DFT results

Sc2InAl2N5 in C2/m; r2SCAN; shortest N–X distance (X in the first shell) 2.041 angstrom; d_max from N to its first coordination shell 2.373 angstrom
FeCuC5N6O in I4mm, no. 107; HSE06 (remark: doubtful: two programs disagree under PBEsol); shortest N–X distance (X in the first shell) 1.112 angstrom
AlB3N4 in Pm; r2SCAN+rVV10; shortest N–X distance (X in the first shell) 1.468 angstrom; d_max from N to its first coordination shell 1.628 angstrom
PNO in Cc; r2SCAN; shortest N–X distance (X in the first shell) 1.552 angstrom; d_max from N to its first coordination shell 1.555 angstrom
Sc2InAlN4 in Pm, no. 6; r2SCAN; shortest N–X distance (X in the first shell) 1.884 angstrom; d_max from N to its first coordination shell 2.208 angstrom
ScInAl2N4 in C2/m, no. 12; r2SCAN; shortest N–X distance (X in the first shell) 2.063 angstrom; d_max from N to its first coordination shell 2.270 angstrom
AlBN2 in Pm, no. 6; r2SCAN+rVV10; shortest N–X distance (X in the first shell) 1.370 angstrom; d_max from N to its first coordination shell 1.608 angstrom